Within DD-r²SCAN, an interstitial hydrogen atom (H$_{\mathrm{i}}$) in rhombohedral perovskite lanthanum aluminium oxide (M$_{tot}$ = 1 μ_B at q = 0, M$_{tot}$ = 0 μ_B at q = -1) (remark: one charge is never the lowest (negative U); one vibration describes it poorly; such values missed their lab check) is found to have a Huang-Rhys parameter for charge state 0, from the relaxed geometry of charge state -1 of 27, an effective phonon frequency ħΩ for charge state 0 in the 0/-1 configuration coordinate diagram of 48 meV, a Huang-Rhys parameter for charge state -1, from the relaxed geometry of charge state 0 of 42, an effective phonon frequency ħΩ for charge state -1 in the 0/-1 configuration coordinate diagram of 47 meV and an emission FWHM at 0 K for hole capture in charge state -1 of 0.48 eV.
Within DD-PBE0, interstitial hydrogen in amorphous indium tin zinc oxide (In:Sn:Zn = 1:1:1) (mean value over the sites) (remark: a learned potential made the glass; not checked against measurements; some of its traps are shallow in r2SCAN, and may ionise in a larger cell) is found to have an energy difference at charge -1 (hydroxyl next to two trapped electrons minus hydride) of -0.54 eV.
Within LC-ωPBE-D3(BJ)/SMD//B3LYP-D4, the aqueous oxidation of the Si-Si bond of SiH2-SiH2 in the ring SiH2(SiH2)5 (a cluster model of amorphous silicon) by H2O2 (extra explicit H2O: 3, etchant: 1 mol/L, reaction type: multistep oxidation) (remark: this method missed its lab check; the change with temperature is unreliable) is found to have a lg(k/s⁻¹) per bond from Eyring theory at 80 °C and c(etchant) = 1 mol/L of -10.9.
Brittle cleavage along a (100) sheet of Se solutes occupying Mo lattice sites in molybdenum (Mo) in Im$\bar{3}$m (2.52 Se atoms/nm² (1 per 4 primitive surface cells), charge-neutral supercell, cleaved between atomic layers 1.58 Å apart) was studied in RPBE on rescaled r²SCAN geometries (remark: not checked against measurements; may be of another magnetic state), where its rigid ΔW$_{sep}$ per Se atom (doped minus pure crystal) equals -3.04 eV, its peak cohesive stress in unrelaxed cleavage, approximated by the stress at r2SCAN's peak-stress opening equals 31.3 GPa and its peak traction change Δσ$_{max}$/σ$_{max}$,0 relative to the pure crystal (estimated at the r²SCAN peak opening) equals -15.9 %.
A pair made of zinc incorporated on the tin sublattice and the oxygen vacancy (Zn$_{\mathrm{Sn}}$–V$_{\mathrm{O}}$) in rutile tin(IV) oxide in P4$_2$/mnm (charge +1, spin 1/2, about Cs symmetry, nucleus: Sn with 5 O at 1.95 to 2.04 Å, 3.93 Å from the atom with the most spin) was studied in r²SCAN on HSE06 geometries, where its local spin population from Voronoi analysis equals 0.000 electrons.
Within rev-vdW-DF2, solid Lu(C11H24N3)(C5H5)2 (C11H24N3 has SMILES CC(C)[N-]C(=NC(C)(C)C)NC(C)C) (molecular crystal, space group Pbca, 8 formula units per primitive cell, hypothetical packing copied from the Yb analogue) is found to have a density of 1.615 g cm⁻³, a length of the shortest crystallographic axis of 10.796 Å, a length of the second-longest crystallographic axis of 14.815 Å and a max(a, b, c) of 25.892 Å.
Within r²SCAN, an O atom (bonded to 4 Zn; 2.63 Å from the defect) at an O vacancy holding one H (charge -1; as H on metal; the missing O was bonded to 1 In and 3 Zn; nearest metals In at 1.7 Å, Zn at 1.9 Å, Zn at 2.0 Å, Zn at 2.2 Å and Zn at 3.1 Å) in amorphous In-Zn oxide (In:Zn = 1:3) (remark: such values missed their lab check; a learned potential made the glass; it may ionize in a larger cell; metals trap two of the electrons, and in HSE06 such forms are almost never as stable as charge +1) is found to have a C_Q(¹⁷O) of -2.53 MHz and an electric field gradient asymmetry parameter of 0.59.
Within rev-vdW-DF2, CH$_3$CHCHC adsorbed on Al/Cu-terminated η2-CuAl(001) (axes b < c < a) is found to have a net QTAIM charge on the adsorbate of -1.91 e, a work function change upon adsorption at one adsorbate per 1.23 nm² of -0.13 eV and a highest harmonic wavenumber of the adsorbate of 2989 cm^-1.
Within HSE06, a pair made of nitrogen incorporated on the oxygen sublattice and the magnesium vacancy (N$_{\mathrm{O}}$–V$_{\mathrm{Mg}}$) in rocksalt magnesium monoxide (charge -1, spin 1, about C2v symmetry, nucleus: O with 6 Mg at 2.09 to 2.15 Å, 2.97 Å from the atom with the most spin, mean of 4 alike) is found to have a ¹⁷O principal hyperfine coupling constant (smallest in magnitude) of 0.00 MHz, an intermediate-magnitude principal value of the ¹⁷O hyperfine tensor of 0.04 MHz, an oxygen-17 hyperfine interaction tensor eigenvalue farthest from zero of -7.52 MHz and a core-polarisation term of the isotropic ¹⁷O HFCC of 1.84 MHz.
C on Ge's site in Ge4SeS3 in P-1 (an ordered alloy, on the 2i site with 2 S + 1 Se neighbours at a mean 2.47 Å) was studied in DD-RSH-CAM, where its transition level ε(2+/+) measured from the VBM equals 0.34 eV, its transition level ε(2+/+) measured down from the CBM equals 1.24 eV, its transition level ε(+/0) measured from the VBM equals 0.77 eV, its donor ionization energy (+/0) equals 0.80 eV, its acceptor ionization energy (0/-) equals 1.03 eV and its transition level ε(0/-) measured down from the CBM equals 0.54 eV.
Within HSE06 at r²SCAN's lattice, a pair made of titanium incorporated on the hafnium sublattice and an interstitial hydrogen atom (Ti$_{\mathrm{Hf}}$–H$_{\mathrm{i}}$) in ferroelectric orthorhombic hafnium(IV) oxide (C1 geometry, q = +2) is found to have a H-O bond distance at the defect site of 0.969 Å and a H...O separation between the hydrogen of the defect and the closest acceptor it points towards of 1.857 Å.
adsorbed MoO$_2$Br$_2$ on Si-terminated Mo$_3$Si(110) carrying 17.7 pre-adsorbed Mo per nm² (slab cell with a surface area of 1.35 nm²) was studied in RPBE//rev-vdW-DF2 (remark: the same calculation in rev-vdW-DF2 missed its lab check on clean surfaces; it may split as it lands), where its energy of adsorption (negative = exothermic) equals -5.72 eV.
The etch step *Sr + *OH + HF(g) + HF(g) → *Sr-F + HF(g) + H2O(g) (HF turning OH into H2O, with a second HF as the proton's relay, with its F going to Sr) on SrO-terminated tetragonal SrTiO$_3$(001), hydroxylated with 3.3 μ2-OH (Sr–OH–Sr) and 3.3 lattice OH nm⁻² (1.21 nm² slab cell) was studied in ωB97M-V//r²SCAN+rVV10 (remark: not checked against measurements; a better way to the gas may need less; no saddle was found; other bonds change too; the surface is metastable, as it has a lower form), where its overall energy barrier, desorption included (largest energy rise from any state to any later state) equals 2.80 eV.
Within HSE06-D3(BJ)//r²SCAN+rVV10, the etch step *Zr + *OH + HI(g) → *Zr-I + H2O(g) (HI turning OH into H2O) on hydroxylated m-ZrO$_2$($\bar{1}$11), 2.3 terminal OH, 2.3 bridging OH and 2.3 H$_2$O nm⁻² (A$_{cell}$ = 1.33 nm²) (remark: not checked against measurements; no saddle was found) is found to have an overall activation energy (maximum energy rise from any state to any later state, desorption included) of 1.10 eV.
A pair made of fluorine incorporated on the oxygen sublattice and yttrium incorporated on the aluminum sublattice (F$_{\mathrm{O}}$–Y$_{\mathrm{Al}}$) in corundum (aluminum(III) oxide) (spin-1/2 center with charge 0 and roughly C1 symmetry) was studied in DD-PBE0 on HSE06 geometries (remark: this charge is never the stable one), where its combined contribution of all aluminum atoms to the net spin magnetisation equals 0.33 electrons, its combined contribution of all fluorine atoms to the net spin magnetisation equals 0.12 electrons, its combined contribution of all oxygen atoms to the net spin magnetisation equals 0.24 electrons and its combined contribution of all yttrium atoms to the net spin magnetisation equals 0.31 electrons.
Within HSE06 on r²SCAN geometries, a hydroxyl's O at interstitial H (charge +1) in amorphous Ga2O3 (remark: such values missed their lab check; a learned potential made the glass; some sites include a lasting rearrangement of the glass) is found to have an average magnitude of C_Q = e²qQ/h for ¹⁷O across 31 sites of 6.30 MHz, a lower end of the range of ¹⁷O C_Q magnitudes across 31 sites of 3.15 MHz, a max abs(C_Q) of ¹⁷O over 31 sites of 8.21 MHz, a 1σ variation over 31 sites in the unsigned ¹⁷O NMR quadrupolar coupling C_Q of 1.09 MHz, a ¹⁷O quadrupole coupling constant magnitude C_Q averaged over the 26 sites where the ¹⁷O bonds to 2 Ga of 6.61 MHz and a ¹⁷O quadrupole coupling constant magnitude C_Q averaged over the 5 sites where the ¹⁷O bonds to 3 Ga of 4.69 MHz.
the reaction Zr(CH3O)(MeCp)(CH3)* → Zr(CH3O)(CH3)* + (MeCp)* on Si-terminated ZrSi2(021) (axes c < a < b) was studied in harmonic transition-state theory on rev-vdW-DF2 (remark: this method missed its lab check on barriers), where its log10 of the forward rate constant in s⁻¹ at 200 °C equals -5.6, its log10 of the forward rate constant in s⁻¹ at 300 °C equals -1.8, its log10 of the forward rate constant in s⁻¹ at 400 °C equals 0.9 and its log10 of the reverse rate coefficient in s⁻¹ per surface site at 300 °C, for unit coverages of the reacting species equals 3.2.
Within optB88-vdW//rev-vdW-DF2, adsorbed CCHCHCHC on Ir(100) (remark: the same calculation in rev-vdW-DF2 missed its lab check) is found to have a formation energy with CH$_4$(g) and H$_2$(g) as reference states of 4.45 eV.
Tin incorporated on the lead sublattice (Sn$_{\mathrm{Pb}}$) in lead(II) zirconate (PbZrO$_3$) in Pbam (lattice site 4g, 4 bonds to O averaging 2.50 Å) was studied in HSE06, where its d$_{NN}$(Sn–O) at q = -4 equals 2.39 Å and its magnitude of the Sn displacement from its lattice site for defect charge -4 equals 0.76 Å.
Within optB88-vdW on rev-vdW-DF2 geometries, an ordered monolayer of the alcohol C10H5F17O (R-OH → RO* + ½ H2, R = 1H,1H,2H,2H-perfluorodecyl) on pristine Co(0001) (remark: not checked against measurements; a small difference, which magnifies errors) is found to have a grafting energy per additional molecule between grafting densities of 2.72 and 3.17 nm⁻² (negative = favourable) of -2.7 eV and a grafting energy per additional molecule between grafting densities of 3.17 and 3.81 nm⁻² (negative = favourable) of -1.9 eV.
Within LAK on r²SCAN geometries, an O atom (bonded to 4 In; 2.78 Å from the defect) at an O vacancy holding one H (charge -1; as H on metal; the missing O was bonded to 2 In and 1 Ga; nearest metals In at 1.6 Å, Ga at 1.8 Å, In at 2.2 Å, In at 3.5 Å and In at 3.5 Å) in amorphous In-Ga mixed oxide with a molar In-to-Ga ratio of 2:1 (remark: such values missed their lab check; a learned potential made the glass; it may ionize in a larger cell; metals trap two of the electrons, and in HSE06 such forms are almost never as stable as charge +1; the sign means little, as η is near 1) is found to have a C_Q(¹⁷O) of 2.11 MHz.
Within rev-vdW-DF2, SiH3CH3 adsorbed on Si-terminated tetragonal MoSi2(112) precovered with 16.9 Si per nm² (1.24 nm² cell) (remark: this method missed its lab check on clean surfaces; the surface itself rearranges; the layer rearranges into a lower form than its reference; the layer has a lower arrangement that the search missed) is found to have an energy of adsorption (negative = exothermic) of -0.37 eV and a change in adsorption energy relative to the clean surface (positive = weaker binding) of -0.06 eV.
Indium diffusion via vacancies in titanium(III) nitride (TiN) in Fm$\bar{3}$m (N-site substitutional–vacancy pair, vacancy also on the N site) was studied in optB86b-vdW on r²SCAN geometries (remark: not checked against measurements), where its solute–vacancy binding enthalpy at 0 K (positive when the pair is bound) equals 0.17 eV.
Within harmonic transition-state theory on RPBE//rev-vdW-DF2, Pt(CH$_3$)$_2$(CO)$_2$* → Pt(CH$_2$)(CH$_3$)(CO)$_2$* + H* on Si-terminated PtSi(011) (b < a < c) with 5.7 I nm⁻² preadsorbed (slab cell with a surface area of 1.58 nm²) (remark: the surface itself rearranges; may be too fast, as any rise to the separated fragments isn't counted; the reactant is unbound in this method, so this means little) is found to have a log10 of the forward rate constant in s⁻¹ at 200 °C of -25.2, a log10 of the forward rate constant in s⁻¹ at 300 °C of -18.7 and a log10 of the forward rate constant in s⁻¹ at 400 °C of -14.1.